Computed values

We ran r²SCAN on interstitial Ag in rhombohedral BaTiO3 (R3m) and found that its shortest Ag–O separation, defect charge +3 is 1.98 Å, its shortest Ag–O separation, defect charge +2 is 2.09 Å and its shortest Ag–O separation, defect charge +1 is 2.10 Å.